First-principles data

Calculations on cubic PdTeSe (P2_13) with MACE-MPA-0 (machine-learned potential) yield a ΔH_mix relative to PdSe2 (Pa-3) and PdTe2 (Pa-3) of -14.98 meV/atom.